Computed values

amorphous Al2O3 with 7.2 OH per nm², reaction O-H* + MoCl5 → O-MoCl4* + HCl at a full inhibitor layer of acetic acid (bound by AcOH + OH* → C2H3O2* + H2O; 5.4 per nm²), 1.11 nm² cell; r2SCAN+rVV10 (remark: not checked against measurements; a product has no bond to the surface, and might desorb; a surface atom is drawn up, over an unknown barrier; one patch of a glass that a learned potential made; other bonds change too; the reference layer relaxed to a lower form; the slab has a lower form); energy of the adsorbed products relative to the separated reactants: 0.59 eV; ΔE_rxn (separated reactants → separated products): 0.97 eV
hydroxylated (101) face of α-cristobalite (SiO2) bearing 4.9 Q³ silanols per nm², etch step (*O)3ZrF + HF(g) + H2O(g) → (*O)2ZrF2···*OH + H2O(g) (HF adding across the Zr-O back bond, with H2O as the proton's relay; Zr in place of the reacting Si atom), A_cell = 1.63 nm²; rev-vdW-DF2//r2SCAN+rVV10 (remark: not checked against measurements); ΔE (separated reactants → separated products): -0.88 eV; overall reaction energy at the best site identified (reactants and products both separated): -1.26 eV; ΔE_rxn from isolated reactants to adsorbed products (before desorption): -1.68 eV
Rh(C2H4)(ads) → Rh(ads) + C2H4(ads) on Rh(111); rev-vdW-DF2 (remark: this method puts whole depositions too far uphill); reaction energy for separately adsorbed reactants and products: 0.35 eV
surface reaction Ti(NH)I3_ads → Ti(NH)I2_ads + I_ads on TiN(100), N/Ti termination; rev-vdW-DF2 (remark: this method puts whole depositions too far uphill); reaction energy for separately adsorbed reactants and products: 0.35 eV